Calculated properties

| compound | symmetry | system | functional | remark | result |
|---|---|---|---|---|---|
| Ge–Si oxidation by ClO⁻(aq) in SiGe modeled as the Ge(SiH3)2(OH)-SiH3 cluster | - | stepwise oxidative pathway, 1 M etchant, 3 added explicit waters | PBE0-D3(BJ)/SMD//B3LYP-D4 | this method missed its lab check; only the oxidant's O transfer was searched, and its Cl transfer may be much faster; ωB97M-V's barriers for Ge and SiGe are far above those from measured etch rates | largest free energy barrier at 25 °C measured from the reactants or any preceding minimum 39.1 kJ mol⁻¹; per-bond log10 TST rate (rate in s⁻¹) for 1 M etchant at T = 25 °C 5.9 |
| monoclinic HfO2 | P21/c, No. 14 | S-on-O substitution next to an Al-on-Hf substitution, charge state +3, at the O site coordinated by 3 Hf at 2.04–2.14 Å | r²SCAN | such values missed their lab check, which had only other elements; the frozen core may make Hf's shifts 10 to 20% too large | initial-state ΔBE(Hf 4f) vs. defect-free crystal (single atom at r = 3.2 Å from defect center) 0.74 eV; initial-state ΔBE(Hf 4f) vs. defect-free crystal (single atom at r = 3.6 Å from defect center) 0.83 eV; initial-state Hf 4f ΔBE referenced to the defect-free host (1 atom, distance to defect center 3.7 Å, algebraic minimum over 2 nonequivalent sites at that distance) 0.52 eV; average initial-state Hf 4f core-level shift (CLS, binding-energy scale) from pristine bulk for 2 atoms in the shell 3.7 Å from the defect center, higher in value of the shell's 2 environments 0.81 eV |
| H loss from AlH(CH3)2* to give Al(CH3)2* and H* on the Al-terminated (100) facet of RuAl already carrying 16.7 O adatoms per nm² | - | in-plane cell area 1.07 nm² | r2SCAN+rVV10//rev-vdW-DF2 | the same calculation in rev-vdW-DF2 missed its lab check on clean surfaces' barriers; the layer has a lower arrangement that the search missed; the surface itself rearranges; the layer rearranges into a lower form than its reference; only an estimate, as no saddle converged | ETS relative to the gas-phase reactant -2.33 eV |
| a-InGaZnO (In:Ga:Zn = 5:1:6) | - | Zn atom (neighbours O at 1.94, 2.00 and 2.01 Å; H at 1.73 Å; nearest metal Zn at 2.99 Å; 1.73 Å from the defect) at an O vacancy holding two H (charge 0; as two H on metals; the missing O was bonded to 4 Zn; nearest metals Zn at 1.9 Å, Zn at 1.9 Å, Zn at 1.9 Å, Zn at 2.2 Å and Ga at 3.5 Å) | HSE06 ΔSCF on r2SCAN geometries | not checked against measurements; a learned potential made the glass | Zn 2p XPS binding energy shift vs. the mean over Zn atoms in the defect-free film 0.26 eV |
| amorphous Hf2Si2O5N2 | - | reaction Si-O + H2 → Si-H + H-O of one molecule with one Si-O bond, at one 1.63 Å bond picked for a low product, with the attacked Si bonded to 1 O and 3 N, and the leaving O to 1 Si and 2 Hf at angles of 123° and 126° to the bond, with the molecule beside it, before it reacts | r2SCAN+rVV10 | a learned potential made the glass | Bader charge on the attacked Si atom 3.12 e; partial charge (Bader) on the leaving O -1.52 e; net atomic charge of the molecule's attacking H from Bader analysis 0.07 e; net atomic charge of the transferred H from Bader analysis -0.08 e |
| NbAl3 | I4/mmm | Os migration by the vacancy mechanism, on Al's site, paired with a vacancy of Al | RPBE on r2SCAN geometries | the same calculation in r2SCAN missed its lab check | activation energy of diffusion at a fixed vacancy concentration 1.15 eV |
| cleavage of CF3C(O)CC(CF3)O* into CF2C(O)CC(CF3)O* and F* on Al/Cu-terminated η2-CuAl(001) (setting with b shortest and a longest) | - | - | harmonic transition-state theory on RPBE//rev-vdW-DF2 | - | log10 of the rate constant of the forward reaction in s⁻¹ at 200 °C 8.8; log10 of the rate constant of the forward reaction in s⁻¹ at 300 °C 9.4; log10 of the rate constant of the forward reaction in s⁻¹ at 400 °C 9.9; log10 of the backward rate constant in site⁻¹ s⁻¹ at 300 °C and unit coverages -6.3 |
| bare, unpassivated (10-10) GaN | - | C atom (in C8H13Pt; bonded to H, 2 C and Pt; one of 2 alike) of reacted Pt(MeCp)Me3 (split into C8H13Pt (on Ga and N) and CH3 (on Ga)), surface coverage 1.01 nm⁻² | r2SCAN on r2SCAN+rVV10 geometries | other products may be lower | Bader charge on C in the ground state -0.19 e; Bader atomic charge q(C) in the core-hole final state, hole charge counted -1.16 e; Bader electron gain ΔN of the adsorbate in response to core ionization (overestimates the transferred charge) 0.33; range of initial-state C 1s core-level shifts among like atoms (max − min) 0.29 eV |
| a rearranged form of amorphous Ta2O5 with OH, after adsorbing 6.3 HCl per nm² | - | 1.27 nm² cell | r2SCAN+rVV10 | a rebuilt layer, which a real surface needn't reach; one patch of a glass that a learned potential made; the starting surface has a lower form | mean Bader charge of added Cl bonded to 1 Ta -0.64 e; mean bonded Cl-Ta interatomic distance, added Cl attached to 1 Ta 2.429 angstrom |
| aqueous oxidation of the Si-Sb bond of SiH2(OH)-SbH2 (a cluster model of antimony-doped silicon) by H2O2 with HF | - | one-step oxidation mechanism, with 3 additional explicit waters, etchant as a preformed complex at 1 M | ωB97M-V/SMD//B3LYP-D4 | this method missed its lab check | G_rel of the reactant complex (RC) at 25 °C, with the infinitely separated reactants set to zero 19.6 kJ mol⁻¹; relative Gibbs energy of the TS referenced to separated reactants (Si-O forms, Sb-O forms, Si-Sb breaks, O-O breaks, 3 H transfers, 25 °C) 91.4 kJ mol⁻¹; ΔG(separated reactants → product complex) at 25 °C -434.4 kJ mol⁻¹ |
| Ge-I | - | H at an interstitial site next to an In substitutional, at the measured lattice, charge 0, atom: In with 1 H at 1.88 Å and 3 Ge at 2.52 to 2.55 Å, part of the defect | HSE06 ΔSCF on r2SCAN geometries | such values missed their lab check, which had only other elements; one k-point can split like atoms by about 0.3 eV | In 3d XPS chemical shift vs. In on the Ge site (q = -1) 0.76 eV |
| a-In-Ga-O (cation ratio In:Ga = 1:2) | - | O atom (bonded to 1 In and 2 Ga; 3.59 Å from the defect) at interstitial H (charge -1; as a hydroxyl; nearest metals Ga at 2.3 Å, Ga at 2.4 Å, Ga at 2.6 Å, Ga at 3.0 Å and In at 3.3 Å) | r²SCAN | such values missed their lab check; a learned potential made the glass; metals trap two of the electrons, and in HSE06 such forms are almost never as stable as charge +1 | ¹⁷O quadrupole coupling C_Q (eQV_zz/h) 5.52 MHz; EFG asymmetry parameter η 0.60 |
| Hf_Ni in a-Ni50Zr50 | - | averaged over sites | RPBE on r2SCAN geometries | the same calculation in r2SCAN missed its lab check; a learned potential made the glass; some hops differ from the host atom's; only 1 site gave a value; sites were chosen for an easy hop of the host's atom | activation energy offset from nickel self-diffusion by vacancy hopping (migration energy difference minus vacancy binding energy) -0.60 eV |
| H2 dissociation (H2* → 2 H*) on Mo(110) with 2.3 preadsorbed acac ligands per nm² | - | 1.75 nm² cell, acac: acetylacetonate | r2SCAN+rVV10//rev-vdW-DF2 | the same calculation in rev-vdW-DF2 missed its lab check on clean surfaces' barriers; the layer has a lower arrangement that the search missed; the clean surface's cell may differ in width | coverage-induced shift of the transition-state energy from its clean-surface value, both relative to the gas phase -0.04 eV |
| aqueous [Rh(C2H3O2)(H2O)5]²⁺ | - | octahedral, singlet, ligand bound by 1 carboxyl O; ligand, in any protonation state: acetate | ωB97M-V/SMD//B3LYP-D4 with no outer waters | - | HOMO eigenvalue -10.773 eV; lowest unoccupied molecular orbital (LUMO) energy (state may be diffuse) -0.424 eV; continuum solvation energy -942.9 kJ mol⁻¹; molecular dipole moment referenced to the center of mass 10.72 D |
| bare Rh(111) | - | surface Rh atom (bonded to 9 Rh, and to Cl of the adsorbate; 0.1 Å above the adsorbate-free surface's top heavy atom) beside intact adsorbed PCl3, coverage 1.01 per nm² | PBEsol ΔSCF on r2SCAN+rVV10 geometries | its lab check passed, but had no case like this; at best metastable, as a reacted form is lower | Rh 3d5/2 BE (vs. EF, one-point calibration to experiment) 306.92 eV; Rh 3d5/2 relative binding energy (substrate line set to zero) -0.30 eV |
| amorphous In-Ga-Zn oxide (In:Ga:Zn = 3:1:2) | - | Ga atom (bonded to 4 O; 3.96 Å from the defect) at an O vacancy holding one H (charge +1; as H on metal; the missing O was bonded to 1 In and 2 Zn; nearest metals Zn at 1.9 Å, Zn at 2.0 Å, In at 2.1 Å, In at 3.3 Å and Ga at 3.4 Å) | r²SCAN | such values missed their lab check; a learned potential made the glass | ⁷¹Ga C_Q 15.3 MHz; EFG asymmetry parameter η 0.69 |
| GaP | F-43m | recoiling Ga atom, bonded to 4 P, 144-atom cell at 0 K, kicked along [-1 0.15 0.55], 46° from pointing at a bonded neighbour, on a line that passes 1.1 Å from the P atom 4.4 Å ahead | r2SCAN molecular dynamics | not checked against measurements; may depend on the cell's size, as an interstitial ended nearer an image of its vacancy; run without spin, though a magnetic state lies lower | total formation energy of the relaxed defects left by a recoil of 27.1 eV 7.47 eV |
| MgZnO2 (Pmc2₁) with 6.25% Al substitution for Zn (1.3×10²¹ cm⁻³) | - | neutral dopants arranged periodically in an ordered alloy, fixed undoped r2SCAN cell, without spin-orbit interaction | HSE06 on r2SCAN geometries | not checked against measurements | EF − EC (rigid-band approximation, undoped host at the same electron concentration) 1.103 eV; density of states at the Fermi energy for a rigid-band model of the pristine host with equal electron density 2.2e+21 per eV per cm³ |
| amorphous ZrO2 capacitor with TiN(001) electrodes and 5.2 excess O atoms per nm² | - | N atom (bonded to 6 Ti at 2.07 to 2.15 Å; 3.0 Å from the defect's centre; 2.2 Å into the electrode from the electrode's other outer plane) at O on N's site (4.3 Å into the electrode from the electrode's outer plane) in a stack | r²SCAN | one small model of the interface | Bader charge on N in the ground state -1.83 e |
| Ru_Se point defect in suspended monolayer 2H-MoSe2 | - | - | r2SCAN+rVV10 with spin–orbit coupling | such values missed their lab check | (+1/0) charge transition level above the VBM 0.15 eV; (+1/0) charge transition level below the CBM 1.32 eV; (+1/0) transition level referenced to vacuum -5.33 eV; (0/−1) charge transition level above the VBM 1.32 eV; (0/−1) charge transition level below the CBM 0.15 eV; (0/-1) transition level referenced to vacuum -4.16 eV |
| reaction HI* → H* + I* on Ru(0001) precovered with 1.3 dmpd per nm² | - | 1.59 nm² cell, dmpd: 2,4-dimethylpentadienyl | RPBE//rev-vdW-DF2 | any barrier to entering the layer is left out; the saddle is mainly another motion than the bond's breaking | ETS relative to the gas-phase reactant 0.12 eV |
| oxidation of the Ga–Sb bond in the GaSb cluster model Ga(OH)2(H2O)-SbH2 by Br2 in aqueous solution | - | stepwise oxidative pathway, 1 M etchant, 3 added explicit waters | ωB97M-V/SMD//B3LYP-D4 | this method missed its lab check; the change with temperature is unreliable; a lower path may exist; a deeper minimum may come first, from which it would be higher; rough, as its top isn't a saddle; the metal has fewer neighbors than in many solids, so may react far more easily than its film; the metal may hold too few waters; ωB97M-V's barriers on metals are below measured ones | largest free energy barrier at 80 °C measured from the reactants or any preceding minimum 28.2 kJ mol⁻¹ |
| wurtzite AlN | P63mc | O on N's site next to S on N's site, charge +1, spin 1/2, about C1 symmetry, nucleus: Al with 2 N at 1.86 to 1.87 Å, 1 O at 1.97 Å and 1 S at 2.28 Å, with the most spin | r2SCAN on HSE06 geometries | this charge is never the stable one | Voronoi atomic spin population ρ 0.307 electrons |
| a bilayer of PtSSe (Se-Pt-S from the bottom) on SnS2 in AbC AcB stacking | - | sites lettered from the bottom, anions in capitals, strained to a common lattice | rev-vdW-DF2 | not checked against measurements | electrostatic potential jump from the vacuum below to the vacuum above -620.1 mV; interlayer shear phonon frequency with the layers treated as rigid 17.8 cm-1; LB mode frequency (rigid-layer approximation) 30.2 cm-1 |
| rhombohedral AlLaO3 | - | vacant Al site, spin magnetic moments of 1 and 0 μB in charge states -2 and -3, respectively | HSE06 + one-dimensional multiphonon theory | one charge is never the lowest (negative U); the carrier changes its orbital on the way; from an extrapolated curve; near or past the s-wave limit, so it only shows fast capture; such values missed their lab check badly, and real capture can be far faster | direct nonradiative multiphonon hole capture cross section at room temperature, initial charge state -3 1.9e-13 cm²; direct nonradiative multiphonon hole capture cross section at T = 150 K, initial charge state -3 4.3e-13 cm²; direct nonradiative multiphonon hole capture cross section at T = 450 K, initial charge state -3 1.1e-13 cm²; hole capture coefficient Cp at room temperature by direct multiphonon capture, initial charge state -3 1.4e-06 cm³/s; Ea(σp) near 300 K, q = -3 before capture -0.03 eV |
| reaction TaI5(g) + 3/2 [AlI3]2(g) + 7 H2(g) → Al3Ta(s) + 14 HI(g) | - | - | r2SCAN+rVV10//rev-vdW-DF2 | this method missed its lab check, putting depositions too far uphill | electronic energy of reaction 12.30 eV; Gibbs free energy change at 200 °C for gaseous reactants and products each at 1 bar 8.64 eV; Gibbs free energy change at 300 °C for gaseous reactants and products each at 1 bar 7.98 eV; Gibbs free energy change at 400 °C for gaseous reactants and products each at 1 bar 7.32 eV |
| amorphous In-Ga-Zn oxide (In:Ga:Zn = 1:3:6) | - | O atom (bonded to 1 Ga and 2 Zn; 2.73 Å from the defect) at interstitial H (charge -1; as H on metal; nearest metals Zn at 1.7 Å, Ga at 1.9 Å, Zn at 2.1 Å, Ga at 2.4 Å and Zn at 2.9 Å) | HSE06 on r2SCAN geometries | such values missed their lab check; a learned potential made the glass; usually not the lowest form at this charge | ¹⁷O quadrupole coupling C_Q (eQV_zz/h) 4.93 MHz |
| B-Nb2O5 | C2/c, No. 15 | K-on-Nb substitution | DD-RSH-CAM | a further charge may be stable | highest stable charge q 4 e; minimum stable charge q_min -4 e |
| a-InGaZnO (In:Ga:Zn = 3:1:1) | - | O atom (neighbours Ga at 1.85 Å (which has 4 O), Ga at 1.88 Å (5 O), Ga at 1.99 Å (5 O)), quenched sample no. 7, free of defects, convolved with a 1 eV broadening function, energies calibrated on the observed peak of ZnO | r2SCAN with a full core hole | such values missed their lab check; a learned potential made the glass | onset energy of the oxygen K-edge NEXAFS spectrum at the 0.25 Mb level 532.43 eV; E_centroid (O K-edge XAS, 528–548 eV) 539.01 eV; E_peak (O K-edge XAS, peak 1 of 2) 534.9 eV; position of the 2nd of 2 oxygen K-edge absorption peaks 541.2 eV |
| second transition state in the aqueous cleavage of the Si-O bond of Si(NH2)(OH)2-OSiH3 (a cluster model of silicon oxynitride) by F⁻ with NH4⁺ | - | 3 further explicit waters, etchant at 1 mol/L, its parts already together, associative path; at this point: Si-O breaks | B3LYP-D4/C-PCM | - | Si–O distance to the leaving group 2.393 angstrom; magnitude of the imaginary wavenumber 97 cm-1 |
| isolated neutral Os–Tl atom pair | - | lowest electronic state found, unrestricted calculation | scalar-relativistic r2SCAN | - | net number of unpaired electrons at 2 Å 3; net number of unpaired electrons at 2.2 Å 3; net number of unpaired electrons at 2.4 Å 3 |